{"compound": "rhombohedral francium potassium silver antimonide FrK₂Ag₃Sb₂", "space_group": "#166", "method": "GGA-PBEsol", "volume [Å³ per atom]": 31.8}